Sr₂NI [R3̄m, No. 166] by r2SCAN+rVV10 → effective mass of holes in the a–b plane 7.5 m0
Fr₂NaAlF₆ [R3̄m, No. 166] by r2SCAN → effective mass of holes in the a–b plane 12 m0, hole effective mass along the c axis 27 m0
C16H18OS [P-1] by r2SCAN+rVV10 → m_h at 4° to the (100) plane normal 7.8 m0, m_h* (2° from b) 15 m0
Cs₃Ca₂H₇ [Cmmm, No. 65] by r2SCAN+rVV10 → hole effective mass along the a axis 0.87 m0, hole effective mass along the c axis 0.97 m0, b-axis hole effective mass 1.8 m0
InUCl₆ [R3̄, No. 148] by r2SCAN+U → effective mass of holes in the a–b plane 10 m0, hole effective mass along the c axis 2.7 m0
Li3BiO(OH)4·2H2O [P-1] by r2SCAN+rVV10 → m_h at 9° to the (100) plane normal 2.7 m0, m_h* (9° from b) 6.5 m0, effective mass of holes along c* 36 m0
TlAgInCl6 [C2] by r2SCAN+rVV10 → effective mass of holes at an angle of 2° to [101̄] 2.6 m0, effective mass of holes at an angle of 4° to [101] 3.1 m0, b-axis hole effective mass 5.2 m0
RbNaSe₃ [Cmc2₁, No. 36] by r2SCAN+rVV10 → hole effective mass along the a axis 1.3 m0, hole effective mass along the c axis 2.9 m0, b-axis hole effective mass 17 m0
Tl₃YNp₂Te₆ [C2/m, No. 12] by r2SCAN+rVV10 → b-axis hole effective mass 0.27 m0, effective mass of holes at an angle of 7° to [101] 0.29 m0, effective mass of holes at an angle of 2° to [101̄] 1.0 m0
SrPdPtO₆ [P312, No. 149] by r2SCAN → effective mass of holes in the a–b plane 5.3 m0, hole effective mass along the c axis 37 m0
AgC₁₂N₂H₈Cl [C2, No. 5] by r2SCAN+rVV10 → hole effective mass along the c axis 0.81 m0, b-axis hole effective mass 6.0 m0, effective hole mass m_h along the reciprocal axis a* 29 m0
akimotoite (MgSiO₃) [R3̄, No. 148] by r2SCAN → effective mass of holes in the a–b plane 6.4 m0, hole effective mass along the c axis 2.4 m0